{"compound": "monoclinic Ba4PI2Br", "space_group": "P2/m", "method": "HSE06", "theoretical energy gap [eV]": 0.00}
{"compound": "hexagonal TmCuSn", "space_group": "P6_3/mmc", "method": "HSE06", "remark": "4f levels left out", "theoretical energy gap [eV]": 0.00}
{"compound": "cubic Pd2NiAl", "space_group": "Fm-3m", "method": "r2SCAN", "theoretical energy gap [eV]": 0.00}
{"compound": "Sc3CrO6", "space_group": "R-3", "method": "HSE06", "theoretical energy gap [eV]": 4.79}
{"compound": "Gd2HfO5", "space_group": "C2/c", "method": "HSE06", "theoretical energy gap [eV]": 5.92}
{"compound": "orthorhombic RbNaNiP2", "space_group": "Cmcm", "method": "HSE06", "theoretical energy gap [eV]": 1.76}
{"compound": "monoclinic NbCuZn11", "space_group": "C2/m", "method": "r2SCAN", "theoretical energy gap [eV]": 0.00}
{"compound": "triclinic C16H22O14P4Pr2", "space_group": "P-1", "method": "HSE06", "remark": "4f levels left out", "theoretical energy gap [eV]": 4.70}
{"compound": "K3Tm2BiSe6", "space_group": "C2/m", "method": "HSE06", "remark": "4f levels left out", "theoretical energy gap [eV]": 3.35}
{"compound": "cubic Li12Mg3Si4", "space_group": "I-43d", "method": "r2SCAN", "theoretical energy gap [eV]": 0.00}
{"compound": "K2NaH2Cl", "space_group": "P4/mmm", "method": "r2SCAN", "theoretical energy gap [eV]": 2.95}
{"compound": "tetragonal CrPd5Se", "space_group": "P4/mmm", "method": "r2SCAN", "theoretical energy gap [eV]": 0.00}